Compound & Space group & System & Method & E$_{surf}$ [J/m²] \\
\hline
ScYO$_{3}$ & C2/m & (100) surface plane, 17.5 Å thick layer & SevenNet-l3i5 (machine-learned potential) & 0.89 \\